Formula	Case	Functional	Remark	Shortest bond length Hf-O [Å]	Longest bond length Hf-O [Å]	Bond length Hf-O (to the adsorbate) [Å]
(-111)-oriented monoclinic HfO2 with a hydroxylated surface holding 2.3 terminal OH, 2.3 bridged OH and 2.3 H2O per square nanometre	surface Hf atom (bonded to 6 O, and to O of the adsorbate; 1.9 Å below the adsorbate-free surface's top heavy atom) beside reacted HCOOH (split into CHO2 (on Hf) and H (on O)), adsorbed at a surface density of 0.76 × 10¹⁴ per cm²	r²SCAN+rVV10	other products may be lower	1.99	2.33	2.16